Calculations on the reaction O-H* + Ni(iPr-amd)2 → O-Ni(iPr-amd)* + HiPr-amd (first ligand exchange; iPr-amd = N,N'-diisopropylacetamidinato) on hydroxylated α-Al2O3(0001), with 15.3 bridging OH per nm² (1.37 nm² cell) with r²SCAN+rVV10 yield a zero-point correction to the adsorption energy before reaction of 0.02 eV and a zero-point correction to the reaction energy (from the separated reactants to the separated products) of 0.02 eV.